We ran r2SCAN meta-GGA on interstitial O in TaSi2 (P6222) (most stable site, O next to 2 Si) and found that its minimum O-Si distance is 1.68 Å and its separation of the oxygen atom from the closest ideal O-neighboring silicon lattice site is 1.28 Å.